Calculated properties

At the TASK level, a Si vacancy near the interface of SiO2 on the polar faces of 4H-SiC (model 3) (3-C, 1-O bonded site 0.6 Å into 4H-SiC from interface 1, Si face (0001) against SiO2) (remark: one site in one model; a metastable level in HSE06; includes a wider rearrangement of the stack; the same calculation in HSE06 missed its lab check) shows a Fermi level above the 4H-SiC VBM at which charge states -1 and -2 have equal formation energy of 1.39 eV.
At the DFT (r2SCAN) level, a missing C atom near the Al2O3/4H-SiC(0001) interface (4H-SiC(0001)/Al2O3, Si face, interface 1, 4.0 Å inside the SiC, site coordination 4 Si) (remark: one site in one model; the same calculation in HSE06 missed its lab check) shows a Fermi level above the 4H-SiC VBM at which charge states +2 and +1 have equal formation energy of 1.09 eV, a Fermi level above the 4H-SiC VBM at which charge states +1 and 0 have equal formation energy of 1.30 eV, a Fermi level above the 4H-SiC VBM at which charge states 0 and -1 have equal formation energy of 2.32 eV and a Fermi level above the 4H-SiC VBM at which charge states -1 and -2 have equal formation energy of 2.38 eV.